Computed values

Within DFT-r2SCAN, Ag2CuS4Sb (I-42m) (remark: without scattering by electrons) is found to have a r2SCAN phonon thermal conductivity in the a direction at 300 K from Boltzmann transport theory of 1.04 W m-1 K-1, a κL along b at 300 K (r2SCAN, phonon BTE) of 1.04 W m-1 K-1, a c-axis phonon thermal conductivity κph at T = 300 K (Boltzmann transport equation, r²SCAN meta-GGA) of 0.67 W m-1 K-1, a Tr(κL)/3 of the isotopically pure material at 300 K (BTE, r2SCAN functional) of 0.92 W m-1 K-1 and a lattice contribution to the thermal conductivity at 300 K, maximized over direction (Boltzmann equation, r2SCAN functional) of 1.04 W m-1 K-1.
Ca2Nb2O7 (P-1) was studied in DFT-r2SCAN, where its r2SCAN phonon thermal conductivity in the a direction at 300 K from Boltzmann transport theory equals 2.24 W m-1 K-1, its κL along b at 300 K (r2SCAN, phonon BTE) equals 2.86 W m-1 K-1, its c-axis phonon thermal conductivity κph at T = 300 K (Boltzmann transport equation, r²SCAN meta-GGA) equals 1.70 W m-1 K-1, its MFP below which phonons contribute 50% of κ_lat at 300 K (r²SCAN, BTE) equals 8.0 nm, its Tr(κL)/3 of the isotopically pure material at 300 K (BTE, r2SCAN functional) equals 2.20 W m-1 K-1 and its 4-phonon to total scattering rate ratio for heat-carrying modes (phonon BTE, r2SCAN, 300 K) equals 15.1 %.